Computed values

AlAs (aluminum arsenide) (F-43m), perfect dislocation of pure screw character, Burgers vector 1/2⟨110⟩, line along ⟨110⟩, core structure: glide set, reconstructed with a double period, dipole array with cores 20 Å apart by DFT-r2SCAN (remark: the same calculation in HSE06 missed its lab check) => highest filled level above the bulk valence band (with a bulk gap of 1.81 eV) 0.23 eV, lowest empty level above the bulk valence band (with a bulk gap of 1.81 eV) 1.44 eV